Q: What does r²SCAN+D4 give for the (11-20) surface of Cd3HgS2Se2 (No. 160) (10.5 Å thick layer) (remark: doubtful: it includes the strain energy of another functional's geometry)?
A: The surface formation energy is 0.44 J/m^2.

Task: estimate the TM result for the (100) surface of HfSbTe (No. 71) (3.8 Å thick layer) (remark: doubtful: it includes the strain energy of another functional's geometry).
Answer: surface formation energy 1.06 J/m^2

Q: What does SevenNet-0 (machine-learned potential) give for the (100) surface of NaAuO2 (Cmcm) (7.2 Å film)?
A: The surface formation energy is 0.17 J/m^2.

Q: What does DFT (LDA) give for the (100) surface of GaAl4PAs4 (No. 44) (8.0 Å thick layer) (remark: doubtful: it includes the strain energy of another functional's geometry)?
A: The surface formation energy is 0.90 J/m^2.

Task: estimate the DFT-PBEsol result for the (001) surface of CrAl4 (No. 87) (10.3 Å thick layer) (remark: doubtful).
Answer: surface formation energy 1.76 J/m^2

Task: estimate the DFT (r2SCAN) result for the (311) surface of L12 CrPt3 (No. 221) (5.8 Å thick layer) (remark: doubtful: it includes the strain energy of another functional's geometry).
Answer: surface formation energy 2.14 J/m^2

Q: What does WC give for the (010) surface of Y2Se3 (No. 15) (18.0 Å thick layer) (remark: doubtful: it includes the strain energy of another functional's geometry)?
A: The surface formation energy is 0.48 J/m^2.

Q: What does HSE12s give for the (010) surface of MgCd4Se5 (No. 8) (6.4 Å thick layer) (remark: doubtful: it includes the strain energy of another functional's geometry)?
A: The surface formation energy is 0.40 J/m^2.